crystal  space group  system  functional  atomic spin population (Voronoi partitioning) [electrons]
diamond cubic Si  Fd-3m  vacancy of Si next to interstitial O, charge -1, spin 1/2, about C2v symmetry, nucleus: Si with 4 Si at 2.36 to 2.37 Å, 6.08 Å from the atom with the most spin, mean of 2 alike  PBEsol on HSE06 geometries  0.012